Be2 Ga5 P5 Se2 (space group Pmn2_1) by HSE06 -> hole Fermi surface complexity factor (HSE06) 1.8, HSE06 hole effective mass along the lightest direction 0.17 m₀, HSE06 minimum direct VB1–VB2 splitting near the VBM 0.09 eV, assured HSE06 complexity factor for holes 1.8, assured hole DOS mass mdh calculated with the HSE06 hybrid functional 0.56 m₀